Simulation summary

According to r2SCAN+rVV10, LaGaTe<sub>2</sub> (space group #11) (T/K = 300) has a frequency below which heat is carried in 100 nm grains (50%) of 34 cm-1 and a frequency below which heat is carried in 100 nm grains (90%) of 107 cm-1.
At the r²SCAN level, LaBiSnO<sub>6</sub> (space group #163) (T/K = 600) shows a frequency below which heat is carried in 100 nm grains (50%) of 62 cm-1 and a frequency below which heat is carried in 100 nm grains (90%) of 249 cm-1.